First-principles data

Formula, Case, Theory, Remark, Result
C at an interstitial site near the interface between (11-20)-oriented 4H-SiC and its SiO2 overlayer, "in amorphous SiO2, 4.6 Å from interface 2, coordinated by 1 O and 1 Si in charge state +2 and by 1 O and 2 Si in charge state -2", HISS, one site in one model; includes a wider rearrangement of the stack; its rebonding leaves an atom further out short of a bond; not converged with the cell's size; the same calculation in HSE06 missed its lab check, +2/0 CTL referenced to the 4H-SiC VBM 1.29 eV
O vacancy–F complex in the interface region of Al2O3 on 4H-SiC(0001), "0.8 Å into a-Al2O3 from interface 1, Al2O3/4H-SiC(0001) (Si face)", hybrid DFT (HSE06), one site in one model; one charge is only metastable; the glass itself may hold the carrier; includes a wider rearrangement of the stack; this method missed its lab check, +1/0 CTL referenced to the 4H-SiC VBM 3.64 eV